First-principles data

Compound; Case; Theory; Remark; Result
(110) face of molybdenum with a half monolayer of atomic oxygen adsorbed in threefold hollow positions (2×1 periodicity); "reaction Ru(tmm)(CO)3 → RuC6H6O2* + CO* (Ru(tmm)(CO)3 = tricarbonyl(trimethylenemethane)ruthenium) at a full inhibitor layer of butanethiol (bound by BuSH → C4H9S* + ½ H2; 5.0 per nm²), less one molecule per cell,, 1.82 nm² of surface per supercell"; rev-vdW-DF2//r²SCAN+rVV10; "not checked against measurements; the reference layer relaxed to a lower form"; energy change of reaction from isolated reactants to adsorbed products 0.80 eV
amorphous MoO3 with 4.1 OH/nm² (model of the native oxide on Mo); "H2 adsorbed on a full inhibitor layer of ethanol (bound by EtOH + OH* → C2H5O* + H2O; 3.4 per nm²), 1.46 nm² supercell, gas pressure 10 Pa"; transition-state theory on HSE06-D3(BJ)//r²SCAN+rVV10; "r2SCAN+rVV10 missed its lab check on layers' densities and losses; one patch of a glass that a learned potential made"; log₁₀ of the equilibrium fractional surface coverage of the undissociated molecule at 250 °C, reactions excluded -8.1
clean Ru(0001); "reaction RuO4 → RuO3* + O* at a full inhibitor layer of butanethiol (bound by BuSH → C4H9S* + ½ H2; 5.7 per nm²), 1.57 nm² supercell, gas pressure 10 Pa"; transition-state theory on optB88-vdW//r²SCAN+rVV10; "not checked against measurements; each molecule is taken to wait as the bound ion; from a constrained structure, not a true saddle; the inhibitors move aside, over an unknown barrier; the rate leaves out the wait in a deeper state, so may be far too fast; the top may be a constrained point on the way into the layer; with estimated vibrations"; "log10(k_rev/s⁻¹) at 250 °C -16.7; decadic logarithm of the reaction probability per incident molecule at 250 °C -6.3"
clean Co(0001); "reaction [C2H3O2]* + HfCl4 → Cl* + [C2H3O2]HfCl3* at a full inhibitor layer of acetic acid (bound by AcOH → C2H3O2* + ½ H2; 6.8 per nm²), 1.47 nm² supercell, gas pressure 10 Pa"; transition-state theory on rev-vdW-DF2//r²SCAN+rVV10; "not checked against measurements; from a constrained structure, not a true saddle; the top may be a constrained point on the way into the layer; with estimated vibrations"; "log10(k_rev/s⁻¹) at 250 °C 6.2; log10(r_fwd / s⁻¹) per site at 250 °C, reverse reaction neglected 3.3"